Computed values

(01-12) face of α-AlF3 after addition of one AlF3 formula unit, ligand transfer F* + CCl4 → Cl* + CFCl3, which hands Cl to the added Al atom (originally bonded to 5 F), A = 1.92 nm² per surface cell
functional: r²SCAN+rVV10
QTAIM charge of the reacting Al atom in the transition state: 2.62 e
QTAIM charge of the reacting F atom in the transition state: -0.86 e
QTAIM charge of the reacting C atom in the transition state: 0.50 e
QTAIM charge of the reacting Cl atom in the transition state: -0.48 e

otherwise uncovered (110) surface of AlAs, reaction H2(g) + Cl* → H* + HCl(g) (exchange with a surface group; the molecule's H atom bonds to the surface group's Cl atom, and the rest of the molecule stays on the surface) at a surface Al atom, H* on an As next to the site, 1.36 nm² cell
functional: r²SCAN+rVV10
remark: the saddle covers only part of the step
Bader net atomic charge on the reacting Al atom, transition state: 2.02 e
Bader net atomic charge on the reacting Cl atom, transition state: -0.86 e